First-principles data

| Compound | Symmetry | System | Functional | Remark | Result |
|---|---|---|---|---|---|
| AlSb | - | Cr_{Al} | r²SCAN+rVV10 | - | Cr local moment for q = -1 (PAW sphere) 3.40 μ_B; Cr local moment for q = -2 (PAW sphere) 3.58 μ_B |
| CuAu-ordered Ga0.5Al0.5As | - | Cr_{Ga}, an ordered alloy | DFT-r2SCAN | - | Cr local moment for q = -1 (PAW sphere) 3.28 μ_B; Cr local moment for q = -2 (PAW sphere) 3.54 μ_B |
| ZnSe | - | Cr_{Zn} | DFT-r2SCAN | - | Cr local moment for q = 0 (PAW sphere) 3.37 μ_B; Cr local moment for q = -1 (PAW sphere) 3.73 μ_B |
| alpha-quartz SiO2 | P3221 | Cr_{i} | DFT-r2SCAN | a lower state may be missing | Cr local moment for q = +2 (PAW sphere) 3.42 μ_B; Cr local moment for q = +1 (PAW sphere) 3.88 μ_B; Cr local moment for q = 0 (PAW sphere) 3.41 μ_B; Cr local moment for q = -2 (PAW sphere) 3.18 μ_B |
| hexagonal La2O3 | P-3m1 | Cr on La's site | DFT-r2SCAN | - | Cr local moment for q = -3 (PAW sphere) 3.41 μ_B |
| ordered Ga0.125Al0.875N | Cm | Cr_{Ga}, an ordered alloy | DFT-r2SCAN | - | Cr local moment for q = +2 (PAW sphere) 1.04 μ_B; Cr local moment for q = +1 (PAW sphere) 1.84 μ_B; Cr local moment for q = 0 (PAW sphere) 2.51 μ_B; Cr local moment for q = -1 (PAW sphere) 3.10 μ_B; Cr local moment for q = -2 (PAW sphere) 3.49 μ_B |
| ZrO2 | P42/nmc | Cr_{Zr} | DFT-r2SCAN | a lower state may be missing; this charge state isn't settled | Cr local moment for q = -4 (PAW sphere) 3.36 μ_B |
| monoclinic HfO2 | P21/c | Cr_{i} | DFT-r2SCAN | a lower state may be missing | Cr local moment for q = 0 (PAW sphere) 1.93 μ_B; Cr local moment for q = -2 (PAW sphere) 1.78 μ_B |
| cubic CeO2 | - | Cr_{i} | DFT-r2SCAN | a lower state may be missing | Cr local moment for q = +4 (PAW sphere) 1.67 μ_B; Cr local moment for q = +3 (PAW sphere) 2.39 μ_B |
| ordered Hf0.5Zr0.5O2 | P21 | Cr_{Zr}, an ordered alloy | DFT-r2SCAN | this charge state isn't settled | Cr local moment for q = +1 (PAW sphere) 1.12 μ_B; Cr local moment for q = 0 (PAW sphere) 1.92 μ_B; Cr local moment for q = -1 (PAW sphere) 2.66 μ_B; Cr local moment for q = -2 (PAW sphere) 3.35 μ_B; Cr local moment for q = -4 (PAW sphere) 3.39 μ_B |